Simulation summary

At the LAK on r2SCAN geometries level, monoclinic β-Ga₂O₃ (C2/m) with 2.5% of the Ga atoms replaced by Ta (9.5×10²⁰ cm⁻³) (charge-neutral periodic doping, site bonded to 6 oxygen atoms, cell fixed to the undoped r2SCAN lattice, dopant site symmetry m, no spin-orbit interaction) (remark: not checked against measurements) shows a centroid of the second-lowest majority-spin Ta d band in the conduction band, measured from the valence band maximum of 4.91 eV, an onset of the second-lowest majority-spin Ta d-derived conduction-band level above the VBM of 4.83 eV, a maximum energy of the second-lowest majority-spin Ta d level within the conduction band above the VBM of 5.03 eV, a tantalum (Ta) d level filling, second-lowest majority-spin level in the conduction band of 0.0 % and a second-lowest majority-spin Ta d conduction-band level weight on Ta of 72 %.